We ran vdW-DF3-opt1 on Rb2PdF3Cl (space group Amm2) (remark: doubtful) and found that its electron effective mass is 1.99 m0.

When a sheet of HfSSe (space group C2/m) (2 layers) is calculated with rVV10, the electron effective mass is 0.36 m0.

When AgGaP2Se4S2 (space group C2) is calculated with LDA, the electron effective mass is 0.21 m0.

We ran PBEsol on BaSiTe3 (space group P-1) and found that its electron effective mass is 0.38 m0.

When Pb2TeO5 (space group C2/m) is calculated with AK13, the electron effective mass is 0.83 m0.

When Y4N2SSe2 (space group C2/m) is calculated with AK13 (remark: doubtful), the electron effective mass is 1.35 m0.

When SrB2PbS6 (space group P-1) is calculated with PBEsol (remark: doubtful), the electron effective mass is 0.46 m0.

We ran rev-vdW-DF2 on Ba3SeTe2 (space group P-3m1) and found that its electron effective mass is 0.32 m0.

When RaBiO2I (space group Cmcm) is calculated with HLE16 (remark: doubtful), the electron effective mass is 0.77 m0.

When Mg2Ga2AlVS6Se2 (space group Cm) is calculated with PBEsol (remark: doubtful: the gap is so narrow that the bands may be inverted), the electron effective mass is 0.65 m0.

When RbAgS3 (space group C2/c) is calculated with r2SCAN, the electron effective mass is 0.50 m0.

We ran PBEsol on Li2MgZrSeS3 (space group Pm) and found that its electron effective mass is 0.36 m0.

When Hg6TeS5 (space group P1) is calculated with r2SCAN, the electron effective mass is 0.52 m0.

When ZnIn2Se4 (space group P-42m) is calculated with HSE06, the electron effective mass is 0.15 m0.

When In2Ga3P5 (space group Imm2) is calculated with HSE06, the electron effective mass is 0.11 m0.

When Sr6Te2SeI6 (space group C2/m) is calculated with rMS-RPBEl (remark: doubtful), the electron effective mass is 0.72 m0.